DFT results

According to PBEsol ΔSCF on r2SCAN+rVV10 geometries, a C atom (bonded to H, N and C; one of 2 alike) of intact adsorbed pyridine on pristine α-Al₂O₃(0001) (adsorbate coverage of 0.73 per nm²) (remark: less sure, as electrons probably drifted into a level that the hole pulls down) has a C 1s core-electron binding energy (CEBE) from the adsorbate-free substrate's vacuum level on a scale anchored to one measured line of 291.86 eV.

At the HSE06 ΔSCF on r2SCAN+rVV10 geometries level, a C atom (in a molecule with no bond to the surface; bonded to 2 H, O and C; one of 4 alike) of intact adsorbed Si(OEt)4 on α-cristobalite SiO₂(101) with 4.9 Q³ silanols/nm² (adsorbate coverage of 0.61 per nm²) (remark: its lab check passed, but had no case like this) shows a C 1s core-electron binding energy (CEBE) from the adsorbate-free substrate's vacuum level on a scale anchored to one measured line of 292.49 eV.

According to RPBE ΔSCF on r2SCAN+rVV10 geometries, a C atom (bonded to 3 H and N; one of 8 alike) of intact adsorbed Zr(NMe2)4 on 1 ML H(fcc)/Ru(0001) (adsorbate coverage of 0.99 per nm²) (remark: its lab check passed, but had no case like this; partly dissociated, with a bond stretched by over 18%; a bond of the surface opens) has a C 1s BE (vs. E_F, one-point calibration to experiment) of 285.28 eV.

According to RPBE ΔSCF on r2SCAN+rVV10 geometries, a C atom (bonded to 3 H and Hf, and to 3 Mo of the surface) of intact adsorbed HfCp2Me2 on clean Mo(110) (adsorbate coverage of 0.89 per nm²) (remark: its lab check passed, but had no case like this; partly dissociated, with a bond stretched by over 18%; at best metastable, as a reacted form is lower) has a C 1s BE (vs. E_F, one-point calibration to experiment) of 284.93 eV.

According to PBEsol ΔSCF on r2SCAN+rVV10 geometries, a C atom (bonded to H, 2 C and Hf; one of 5 alike) of intact adsorbed HfCp(NMe2)3 on bare Ir(111) (coverage 0.98 per nm²) (remark: its lab check passed, but had no case like this; the hole is probably overscreened in this small cell; a charge-transfer final state, so the main line may lie higher) has a C 1s BE (vs. E_F, one-point calibration to experiment) of 285.06 eV.

At the PBEsol ΔSCF on r2SCAN+rVV10 geometries level, a C atom (in C4F5; bonded to 2 F and C) of reacted hexafluorobutadiene (split into C4F5 (on Hf and O) and F (on Hf)) on pristine (1̄11) facet of m-HfO₂ (adsorbate coverage of 0.76 per nm²) (remark: its lab check passed, but had no case like this; other products may be lower; less sure, as electrons probably drifted into a level that the hole pulls down) shows a C 1s core-electron binding energy (CEBE) from the adsorbate-free substrate's vacuum level on a scale anchored to one measured line of 295.47 eV.

At the PBEsol ΔSCF on r2SCAN+rVV10 geometries level, a C atom (in CO2; bonded to 2 O, and to Si of the surface) of reacted CO2 (inserted into a surface Si-Si bond) on OH/H-terminated Si(100)-(2×1) (one of each per dimer, all OH on the same side of the dimer row) (adsorbate coverage of 0.85 per nm²) (remark: other products may be lower; less sure, as electrons probably drifted into a level that the hole pulls down) shows a C 1s core-electron binding energy (CEBE) from the adsorbate-free substrate's vacuum level on a scale anchored to one measured line of 291.85 eV.

At the PBEsol ΔSCF on r2SCAN+rVV10 geometries level, a C atom (in C4H12NSi; bonded to 3 H and C; one of 2 alike) of the adsorbed product of the step N-H* + SiH2(NEt2)2 → N-SiH2(NEt2)* + HNEt2 on β-Si₃N₄ (0001) with surface densities of 6.0 nm⁻² for NH₂ and 6.0 nm⁻² for NH (adsorbate coverage of 0.67 per nm²) (remark: its lab check passed, but had no case like this; the product may have lower forms) shows a C 1s core-electron binding energy (CEBE) from the adsorbate-free substrate's vacuum level on a scale anchored to one measured line of 289.30 eV.